Simulation summary

compound, symmetry, case, theory, remark, result
ReTe2, R3m, -, rev-vdW-DF2, -, density of electronic states g(E) within roughly 0.2 eV on either side of the Fermi level 0.815 states/eV per atom; Fermi velocity averaged over the Fermi surface 2.535 10⁵ m/s
TaMoS2Se2, -, sheet, GGA-PBE, -, density of electronic states g(E) within roughly 0.2 eV on either side of the Fermi level 0.408 states/eV per atom
Nb3Co2NiSi3, P3m1, -, GGA-PBE, -, density of electronic states g(E) within roughly 0.2 eV on either side of the Fermi level 0.526 states/eV per atom
CuInO6V2, "P4/mmm, tetragonal", -, GGA-PBEsol, -, density of electronic states g(E) within roughly 0.2 eV on either side of the Fermi level 0.400 states/eV per atom; spin polarization near the Fermi level -1.55 %
ordered Zr0.5Hf0.5Si0.5Ge0.5, "Pmm2, orthorhombic", -, GGA-PBE, -, density of electronic states g(E) within roughly 0.2 eV on either side of the Fermi level 0.397 states/eV per atom
NbSe2Ta2Te4, "Cm, monoclinic", under uniaxial strain of -1.5% in the [001] direction, LDA, -, density of electronic states g(E) within roughly 0.2 eV on either side of the Fermi level 0.363 states/eV per atom
ordered Hf0.5Zr0.5, "P-6m2, hexagonal", -, LAK, -, density of electronic states g(E) within roughly 0.2 eV on either side of the Fermi level 0.626 states/eV per atom; Fermi velocity averaged over the Fermi surface 4.395 10⁵ m/s
rhombohedral Sb, "R-3m, rhombohedral", "(0001) plane strained biaxially by +2%, remaining dimensions unchanged", r²SCAN+D3(BJ), doubtful, density of electronic states g(E) within roughly 0.2 eV on either side of the Fermi level 0.067 states/eV per atom
La2MoN2O2, P-6m2, -, WC, -, density of electronic states g(E) within roughly 0.2 eV on either side of the Fermi level 0.274 states/eV per atom; largest local spin magnetic moment μ_spin 0.793 Bohr magnetons
AuPdSn2, "P-3m1, trigonal", under uniaxial strain of -1.5% in the [0001] direction, rSCAN, -, density of electronic states g(E) within roughly 0.2 eV on either side of the Fermi level 0.374 states/eV per atom; Fermi velocity averaged over the Fermi surface 9.282 10⁵ m/s
VMoN2, P4/mmm, -, revTPSS, -, density of electronic states g(E) within roughly 0.2 eV on either side of the Fermi level 0.745 states/eV per atom; spin polarization near the Fermi level 13.37 %; largest local spin magnetic moment μ_spin 0.910 Bohr magnetons
GaP4Y3, "Pm-3m, cubic", fixed Y3InP4 cell, r²SCAN, doubtful, density of electronic states g(E) within roughly 0.2 eV on either side of the Fermi level 0.235 states/eV per atom